CuGaGe (space group F-43m), (110) surface, 10.2 Å film by r²SCAN+SOC => N(E) within ~0.2 eV of EF 0.393 states/eV per atom
Ba1 Cu1 N1 (space group P4_2/mmc, no. 131), neutral Cu-site vacancy, 24-atom supercell, referenced to the pure elements by r²SCAN+D3(BJ)-ATM+SOC => ΔEf 1.08 eV
layered LiMoO2 (space group R-3m, no. 166), neutral Li-on-Mo antisite, 28-atom supercell, referenced to the pure elements by PBEsol => ΔEf -2.60 eV
As1 S2 Sc4 (space group P2_1/m, no. 11), Ge-on-As substitution, site fraction 1/4 by r²SCAN+D3(BJ) => N(E) within ~0.4 eV of EF 0.551 states/eV per atom
Ni3S2 (space group R32), (0001) surface, 7.0 Å film by r2SCAN => mean nearest-neighbour distance 2.202 angstrom, film thickness measured between the outermost atomic centers 6.026 angstrom, shortest interatomic contact 2.171 angstrom
TiNb3C2N2 (space group I4/mmm), neutral N interstitial, 32-atom cell by r²SCAN+D3(BJ)-ATM+SOC => N(E) within ~0.4 eV of EF 0.360 states/eV per atom
Al1 Cu1 Zr1 (space group P-62m, no. 189), (10-10) facet, slab thickness = 22.7 Å by HSEsol => calculated band gap 0.00 eV
As1 Ca1 Mn2 N1 (space group Cmcm, no. 63), neutral interstitial B atom, 30-atom supercell, referenced to the pure elements by HSE06 (remark: doubtful: it includes the strain energy of another functional's geometry) => ΔEf 3.58 eV
La1 Mg1 Pd1 (space group P-62m, no. 189), neutral La-on-Mg antisite, supercell of 27 atoms by HSE06 => N(E) within ~0.4 eV of EF 0.619 states/eV per atom
Co2 Cr2 Nb1 V3 (space group I4mm, no. 107) by r²SCAN+rVV10 (remark: doubtful: the reference from which the result counts may be unsound) => ΔH_mix relative to V2CrCo (P4/mmm) and Nb2CrCo (P4/mmm) 3.210 meV atom⁻¹
Sn1 Ti2 Zn1 (space group P4/mmm, no. 123), neutral Sn-site vacancy, 32-atom supercell, referenced to the pure elements by LDA (remark: doubtful: it includes the strain energy of another functional's geometry) => ΔEf 3.40 eV
C2 N4 Ta3 W3 (space group P3m1, no. 156), P-on-N substitution (site 3 of 4), site fraction 1/16 by HSE12s => N(E) within ~0.4 eV of EF 0.134 states/eV per atom
RaPdO2 (space group Cmcm), neutral O vacancy, 32-atom cell, from the pure elements by r2SCAN => ΔEf 2.80 eV
Cd1 K2 O2 (space group Pbcn, no. 60), (010) facet, slab thickness = 9.2 Å by r²SCAN+D3(BJ)-ATM => CBM depth below vacuum 1.85 eV
Ba4 Ge3 Si1 Sr4 (space group P-43m, no. 215) by PBEsol+D3(BJ) (remark: doubtful: the gap is so narrow that the bands may be inverted) => electron band mass 0.16 m0
Ba2 Pt1 Si1 (space group R3m, no. 160), (11-20) facet, slab thickness = 8.6 Å by HSE06 => work function φ 2.30 eV